{"compound": "W4SSe7", "space_group": "Pm", "system": "+1% biaxial strain in the (001) plane, other dimensions held", "method": "PBE+D3(BJ)", "calculated direct gap E_g,dir [eV]": 1.149}
{"compound": "MoO6W", "space_group": "P4mm, tetragonal", "system": "1.5 GPa", "method": "DFT-PBE", "calculated direct gap E_g,dir [eV]": 0.195}
{"compound": "GaIn3N4", "space_group": "Pm, monoclinic", "system": "uniaxial strain ε = +1% along [010]", "method": "HSEsol", "calculated direct gap E_g,dir [eV]": 1.015}
{"compound": "S5Se3W4", "space_group": "P3m1, trigonal", "system": "(0001)-plane biaxial strain: -3%, cell clamped out of plane", "method": "HSE06@PBE", "calculated direct gap E_g,dir [eV]": 2.234}
{"compound": "BInN2", "space_group": "Pmm2, orthorhombic", "method": "HSE06@PBE", "calculated direct gap E_g,dir [eV]": 1.378}
{"compound": "Al2LaO6Sc", "space_group": "P4/mmm, tetragonal", "method": "DFT-PBE", "calculated direct gap E_g,dir [eV]": 2.479}
{"compound": "Ge5Se4Te", "space_group": "C2/m, monoclinic", "system": "1.5 GPa", "method": "optB88-vdW", "remark": "doubtful: the gap is so narrow that the bands may be crossed or inverted", "calculated direct gap E_g,dir [eV]": 0.069}
{"compound": "In3GaSe2S2", "space_group": "P3m1", "method": "HSE06@PBE", "calculated direct gap E_g,dir [eV]": 1.006}